Calculated properties

r2SCAN predicts that Mn dissolved in iridium oxide [P42/mnm] (element-rich limits at μi = μi(pure element) or where a vacancy formation energy reaches zero, other compounds neglected) (remark: this method missed its lab check; this route is in doubt) has an activation energy for Ir-vacancy-mediated diffusion at equilibrium under Ir-rich conditions, referenced to the most stable site of 8.41 eV and an equilibrium activation energy Q for diffusion via Ir vacancies in the O-rich limit, measured from its lowest-energy site of 5.56 eV.